{"compound": "VN", "space_group": "P-6m2", "system": "dissolved Ge, rich limits set by the pure elements or spontaneous vacancies, ignoring other compounds", "method": "r2SCAN", "remark": "this method missed its lab check; this route is in doubt", "activation energy for V-vacancy-mediated diffusion at equilibrium under V-rich conditions, referenced to the most stable site [eV]": 7.39, "equilibrium activation energy Q for diffusion via N vacancies in the V-rich limit, measured from its lowest-energy site [eV]": 4.32, "equilibrium activation energy Q for diffusion via V vacancies in the N-rich limit, measured from its lowest-energy site [eV]": 4.03, "activation energy for N-vacancy-mediated diffusion at equilibrium under N-rich conditions, referenced to the most stable site [eV]": 11.80}
{"compound": "trigonal V2N", "space_group": "No. 162", "system": "Si impurity, chemical potentials bounded by the elemental phases or spontaneous vacancy formation, competing compounds not considered", "method": "PBEsol on r²SCAN geometries", "remark": "the same calculation in r2SCAN missed its lab check", "activation energy for V-vacancy-mediated diffusion at equilibrium under V-rich conditions, referenced to the most stable site [eV]": 5.14, "equilibrium activation energy Q for diffusion via V vacancies in the N-rich limit, measured from its lowest-energy site [eV]": 3.45}